Simulation summary

Compound	Symmetry	System	Theory	Remark	Result
Al8As7Sb	F-43m	point defect Mn_i, an ordered alloy, in the growth that favours it most, with chemical potentials relative to the elements of -0.43 eV for Mn	r2SCAN with HSE06 band edges	a lower state may be missing; not checked against measurements	defect formation energy at the valence band maximum (q = +2) 0.04 eV; defect formation energy at the valence band maximum (q = +1) 1.16 eV; defect formation energy at the valence band maximum (q = 0) 2.77 eV; defect formation energy at the valence band maximum (q = -1) 4.80 eV; defect formation energy with EF halfway between the VBM and CBM 1.69 eV
Cl added to a threefold-coordinated C atom (bonded to three Si) near the 4H-SiC(0001)–Al2O3 interface	-	1.1 Å into the 4H-SiC from interface 2, the C face, (000-1), of 4H-SiC against Al2O3	HSE	one site in one model; the site was built around H, so may be tight; a lower structure may be missing; the passivant doesn't stay bonded at the defect; the defect moves or rebonds away from this site; its depth differs with its charge; not checked against measurements	ΔE_pass (molecular Cl2 reference, EF at 4H-SiC midgap, negative if exothermic) 0.23 eV; ΔE_pass for HCl → 1/2 H2 passivation (exothermic < 0), EF at midgap of 4H-SiC 1.21 eV
isolated slab with 6 metal-atom layers built from bulk P21/c ZrO2 in the (001) orientation	-	2×1 cell, bare, doped with 1 Y for Zr and 1 interstitial H per 54 Å² cell, dopants in the second cation layer	r2SCAN+rVV10	this method missed its lab check	E_seg (vs. film center, negative = favorable) -0.661 eV per Y
rutile germanium dioxide	P4_2/mnm	As_Ge-F_O, charge +1, spin 1/2, about Cs symmetry, nucleus: O with 2 Ge at 1.86 to 1.94 Å and 1 As at 1.94 Å, 1.94 Å from the atom with the most spin	DD-PBE0 on HSE06 geometries	this charge is never the stable one	¹⁷O isotropic hyperfine coupling constant -116 MHz; axial component of the ¹⁷O hyperfine tensor, (A∥ − A_iso)/2 -21.3 MHz; electric quadrupole interaction constant eQV_zz/h of O-17 8.99 MHz; Voronoi spin population of the atom 0.128 electrons
(100) LiF surface	-	reaction Li* + F* + CH3SH(g) → Li(SCH3)* + HF(g) at a top Li atom (originally bonded to 5 F), 1.18 nm² cell	r2SCAN+rVV10	not checked against measurements	ΔE of ligand uptake 1.55 eV
the reactant complex of the gas-phase protolysis BBr3 + CH3CH(CH3)OH → BBr2OCH(CH3)2 + HBr	-	singlet	PBE0-D3(BJ)//ωB97X-D3(BJ)	not checked against measurements	ΔH(298 K) relative to separated reactants -66.7 kJ/mol
CCH2CHC adsorbed on Rh(211) with an O precoverage of 5.6 nm⁻²	-	1.07 nm² cell	rev-vdW-DF2	the layer rearranges into a higher form than its reference, and a lower one may exist; the search may have missed a lower arrangement of the layer	shortest C–Rh bond length between adsorbate and surface 1.93 Å; longest intra-adsorbate C-C bond length 1.51 Å; longest intra-adsorbate C-H bond length 1.11 Å
the gas-phase protolysis NbCp(CO)4 + CH3OH → Nb(CH3O)(CO)4 + CpH	-	-	PW6B95-D3(BJ)//ωB97X-D3(BJ)	the same calculation in ωB97M-V missed its lab check on transition metals' reaction enthalpies	ΔrH(298 K) 136.3 kJ/mol
N vacancy with added H and F near the interface of Al2O3 on GaN(0001)	-	1.5 Å into the GaN from interface 1, the Ga face, (0001), of GaN against Al2O3	TASK	one site in one model; shallow levels aren't counted; its depth differs with its charge	lowest-energy charge state with the Fermi level at the GaN valence band edge 3 e; stable defect charge state at EF = EC of GaN -1 e
amorphous oxide with a metal composition of In:Ga:Zn = 1:4:1	-	O atom (bonded to 2 Ga and 1 Zn at 1.88 to 1.97 Å), defect-free, quenched sample 6	LAK on r2SCAN geometries	such values missed their lab check; a learned potential made the glass	¹⁷O QCC (C_Q) 2.25 MHz
ferroelectric Pca2_1 HfO2(001) film sandwiched between Cu(111) electrodes under short-circuit conditions	-	8 cation planes thick, fcc Cu strained to fit the film, abrupt single-domain model, polarization counted from cubic fluorite	PBEsol with a finer k-mesh on r2SCAN+rVV10 geometries	the same calculation in r2SCAN+rVV10 missed its lab check; the electrode is strained by up to 5.3%; includes any change in the interface's bonding	Φn(P away from electrode) − Φn(P toward electrode) -0.57 eV
a Si dangling bond (backed by three O) near the interface of SiO2 on Si0.75Ge0.25(110) strained to Si	-	4.3 Å into the amorphous SiO2 from interface 2, total charge 0, reaction: Si-Cl + H2O → Si-OH + HCl	RPBE	one path at one site in one model; an end point may not be fully relaxed; not checked against measurements	forward energy barrier 1.21 eV; reverse energy barrier 0.46 eV; reaction energy (negative = exothermic) 0.75 eV
theta-alumina	-	Hf_Al-Si_Al, charge -1, spin 1/2, on the Al site with 4 O at a mean 1.77 Å and the Al site with 6 O at a mean 1.93 Å, about Cs symmetry, nucleus: Al with 6 O at 1.78 to 1.98 Å, 3.08 Å from the atom with the most spin, mean of 2 alike	PBEsol on HSE06 geometries	-	²⁷Al quadrupolar coupling constant -5.46 MHz; Voronoi spin population of the atom 0.009 electrons
(OH + H)/Si(100)-(2×1) (one pair per dimer, all OH on one side of the row)	-	Si atom (bonded to 2 Cl, and to O of the surface) of intact adsorbed SiCl2, coverage 0.85 per nm²	r2SCAN+rVV10	the surface is metastable, as it has a lower form; at best metastable, as a reacted form is lower	min. Si-Cl bond distance 2.16 Å; distance from Si to its farthest bonded Cl neighbor 2.19 Å; d(Si–O_surf) 1.88 Å; vertical distance above the highest heavy atom of the adsorbate-free surface 1.5 Å
amorphous In-Ga-Zn oxide (In:Ga:Zn = 10:1:1)	-	O atom (bonded to 2 In and 1 Zn; 3.08 Å from the defect) at an O vacancy holding one H (charge +1; as H on metal; the missing O was bonded to 3 In and 1 Ga; nearest metals Ga at 1.8 Å, In at 2.2 Å, In at 2.5 Å, In at 2.8 Å and In at 3.6 Å)	r²SCAN	such values missed their lab check; a learned potential made the glass; the structure isn't a minimum in HSE06	¹⁷O QCC (C_Q) 3.53 MHz; EFG asymmetry parameter η 0.50
gas-phase SiH2Cl2 activation by IrCl(CO)3 through oxidative addition to yield Ir(SiH2Cl)Cl2(CO)3	-	-	ωB97X-D3(BJ)	-	q(Ir) (Hirshfeld, product) 0.11 e